With r2SCAN, we obtain for V(Sn)× in monoclinic K₂SnHfSe₄ (P2/m) (relative to the pure elements, supercell of 32 atoms) an E_form of 1.2 eV. Calculations on trigonal MgInVCl₆ (P312) with r2SCAN+rVV10 (remark: doubtful: the run may have ended in a false, metastable or unconverged electronic or spin state) yield a N(E) within ~0.4 eV of EF of 0.385 states/eV per atom, a spin polarization near the Fermi level of 85.69 % and a largest local spin magnetic moment μ_spin of 2.061 μ_B. With BEEF-vdW, we obtain for CrB-type TaB a N(E) within ~0.2 eV of EF of 0.223 states/eV per atom. Calculations on V(As)× (next to 3 Hf and 3 Sr) in hexagonal SrHf₃As₄ (P6₃/mmc) (periodic cell with 48 atoms) with PBEsol yield a N(E) within ~0.4 eV of EF of 0.375 states/eV per atom.